Simulation summary

When orthorhombic AgNCO [Cmcm] (8 GPa) is calculated with rev-vdW-DF2, the orientationally averaged effective hole mass (harmonic average) is 0.643 m₀. We ran r2SCAN on rhombohedral ZnTiBr6 [R-3] and found that its orientationally averaged effective hole mass (harmonic average) is 0.694 m₀. We ran r2SCAN on Rb3AuGe4 [Pmmn] and found that its orientationally averaged effective hole mass (harmonic average) is 0.633 m₀. We ran r2SCAN on Ca2NbN3 [C2/c] (remark: doubtful) and found that its orientationally averaged effective hole mass (harmonic average) is 2.190 m₀. We ran r2SCAN on orthorhombic CdMg4S3Te2 [Imm2] and found that its orientationally averaged effective hole mass (harmonic average) is 0.603 m₀. When orthorhombic MgScNO [Pbcm] (4.5 GPa) is calculated with r2SCAN (remark: doubtful), the orientationally averaged effective hole mass (harmonic average) is 0.509 m₀. We ran r2SCAN+D4 on RbBeAs [P63/mmc] and found that its orientationally averaged effective hole mass (harmonic average) is 0.331 m₀. When carbon dioxide-I (1.5 GPa) is calculated with LDA (remark: doubtful), the orientationally averaged effective hole mass (harmonic average) is 4.151 m₀. We ran LAK on orthorhombic InGaO3 [Cmc2_1] (ε_biax = +2% in the (010) plane, all other strains zero) and found that its orientationally averaged effective hole mass (harmonic average) is 1.859 m₀. We ran HSE06 on rhombohedral CaSiBr6 [R-3] (remark: doubtful) and found that its orientationally averaged effective hole mass (harmonic average) is 2.625 m₀. When orthorhombic AgCNSe [Pnnm] is calculated with PBEsol, the orientationally averaged effective hole mass (harmonic average) is 0.594 m₀. When Cs3Tl2GaO6 [C2/m] (+0.75% biaxial strain in the (010) plane) is calculated with HSE06 (remark: doubtful), the orientationally averaged effective hole mass (harmonic average) is 2.053 m₀. When monoclinic C5H4F2OS2 [C2/c] ((100) in-plane biaxial strain of +0.5%) is calculated with r2SCAN+rVV10 (remark: doubtful), the orientationally averaged effective hole mass (harmonic average) is 3.430 m₀. We ran WC on monoclinic CuGaOS [P2_1/c] (remark: doubtful: the gap is so narrow that the bands may be inverted) and found that its orientationally averaged effective hole mass (harmonic average) is 0.396 m₀. When tetragonal ScSiGeTaO8 [I-4m2] ((001) in-plane biaxial strain of +1.6%) is calculated with PBEsol, the orientationally averaged effective hole mass (harmonic average) is 2.520 m₀, the strain energy Es is 5.875 meV/atom and the mean biaxial stress (tension positive) is 5.607 GPa. When tetragonal MgHgGe2P4 [I-4] (uniaxial strain ∥ [001]: -2.4%) is calculated with WC, the orientationally averaged effective hole mass (harmonic average) is 0.240 m₀.